Simulation summary

1. LaYInGa (P4mm), neutral La_Y, cell size N_atoms = 32: r2SCAN DOS near EF (about ±0.4 eV) 0.557 states/eV per atom
2. SrPt2Zn3 (P6/mmm), Zr substituting for Sr, 1 in 6: r2SCAN DOS near EF (about ±0.4 eV) 0.371 states/eV per atom
3. Ba₃Pt₄Sn₄ (I4̄2m), Sr_Ba, on 1 of 9 sublattice sites: HISS DOS near EF (about ±0.4 eV) 0.513 states/eV per atom
4. MgZr₂N (R3m), neutral Oᵢ, cell size N_atoms = 28: MGGAC DOS near EF (about ±0.4 eV) 0.498 states/eV per atom
5. antiperovskite Sc3InN (Pm-3m), C substituting for N, 1 in 8: optB88-vdW DOS near EF (about ±0.4 eV) 0.450 states/eV per atom
6. NiAs-type AlAs, Mg_Al, on 1 of 18 sublattice sites: PBEsol DOS near EF (about ±0.4 eV) 0.279 states/eV per atom
7. TiNbGaC (P6₃mc), Al_Ga, 25% Al doping: PBEsol DOS near EF (about ±0.4 eV) 0.337 states/eV per atom
8. VWCr2 (P4/mmm): HSE06 DOS near EF (about ±0.4 eV) 0.487 states/eV per atom
9. Hf₂ZrIr₉ (P4/mmm), Ta_Hf, on 1 of 4 sublattice sites: SOGGA DOS near EF (about ±0.4 eV) 0.654 states/eV per atom
10. AgAl (I4mm), neutral V_Ag (site 4 of 4), cell size N_atoms = 24: HSE06 DOS near EF (about ±0.4 eV) 0.324 states/eV per atom
11. RuPt (R3̄m): BEEF-vdW DOS near EF (about ±0.4 eV) 1.315 states/eV per atom
12. ScFeCo₂C (P4/mmm): PBEsol DOS near EF (about ±0.4 eV) 0.682 states/eV per atom, spin polarisation of the electronic states near the Fermi level -25.24 %, largest local spin magnetic moment μ_spin 0.508 Bohr magnetons
13. LiVF4 (Cmmm): PBEsol DOS near EF (about ±0.4 eV) 0.500 states/eV per atom, spin polarisation of the electronic states near the Fermi level 100 %, largest local spin magnetic moment μ_spin 1.475 Bohr magnetons
14. IrCo6Ni5 (Cmmm), neutral Ni vacancy (site 3 of 3), 36-atom cell: PBEsol DOS near EF (about ±0.4 eV) 1.266 states/eV per atom, spin polarisation of the electronic states near the Fermi level -50.52 %, total magnetic moment per cell 40.79 Bohr magnetons, largest local spin magnetic moment μ_spin 1.736 Bohr magnetons
15. ZrNi₂Ge₃ (I4/mmm): PBEsol DOS near EF (about ±0.4 eV) 0.411 states/eV per atom, GH 76.72 GPa, Hill Young's modulus EH 196.0 GPa, elastic stiffness c11 236.7 GPa, elastic stiffness c12 75.05 GPa, elastic stiffness c13 107.2 GPa
16. ordered LaP₀.₈Sb₀.₂ (C2/m), neutral V_La (next to 5 P and 1 Sb), cell size N_atoms = 30: HSE06 DOS near EF (about ±0.4 eV) 0.377 states/eV per atom
17. Ba₆Sn₃Al₂In (Cm): PBEsol DOS near EF (about ±0.4 eV) 0.712 states/eV per atom, energy relative to the composition-weighted average of Ba₂SnAl and Ba₂SnIn in their R3m forms 1.017 meV/atom
18. CuAgSb₂ (Pm): r2SCAN-L DOS near EF (about ±0.4 eV) 0.446 states/eV per atom
19. Ti₈In₂C₃N₃ (P3̄m1): LDA DOS near EF (about ±0.4 eV) 0.351 states/eV per atom
20. RhPt₈Al₂ (C2/m): HSEsol DOS near EF (about ±0.4 eV) 0.565 states/eV per atom
21. Magnéli phase Ti₅O₉: AM05 DOS near EF (about ±0.4 eV) 0.546 states/eV per atom, spin polarisation of the electronic states near the Fermi level 22.18 %, largest local spin magnetic moment μ_spin 0.465 Bohr magnetons
22. EuPtSi (P2₁3), neutral Eu_Pt, cell size N_atoms = 24: TASK DOS near EF (about ±0.4 eV) 1.560 states/eV per atom, spin polarisation of the electronic states near the Fermi level 84.15 %, total magnetic moment per cell 63.96 Bohr magnetons, largest local spin magnetic moment μ_spin 6.759 Bohr magnetons
23. Pt2AgS4 (I41/amd): HSE12s DOS near EF (about ±0.4 eV) 0.480 states/eV per atom
24. MnFe₂Co₃Ni₆ (P2/m), Ag_Fe, on 1 of 4 sublattice sites: HSE06 DOS near EF (about ±0.4 eV) 0.324 states/eV per atom, spin polarisation of the electronic states near the Fermi level -34.08 %, total magnetic moment per cell 36.51 Bohr magnetons, largest local spin magnetic moment μ_spin 3.753 Bohr magnetons